Calculated properties

- Ta3Mo5 [Im-3m]: r2SCAN bulk elastic modulus 250 GPa
- Nb5CN4 [P-6m2, #187]: PBEsol bulk elastic modulus 326 GPa
- VAg [Pmma, #51]: PBEsol bulk elastic modulus 162 GPa
- ordered Nb0.25Ta0.75 [P4_2/mmc, #131]: PBEsol bulk elastic modulus 198 GPa
- CuSn3O4 [Amm2, #38]: rVV10 bulk elastic modulus 35 GPa
- SrRhSi3 [I4mm]: PBEsol bulk elastic modulus 107 GPa
- LiNbPtHg [F-43m, #216]: PET-OMat-S (machine-learned potential) bulk elastic modulus 141 GPa
- Mg2Sc6N [Fm-3m]: PBEsol bulk elastic modulus 65 GPa